The (061) surface of Co3Al2B2 in Cmmm was studied in r²SCAN, where its electron work function equals 4.8 eV.

Within r²SCAN, the (110) surface of ThAl4C4 in I4/m is found to have a surface energy γ of 1.8 J m⁻².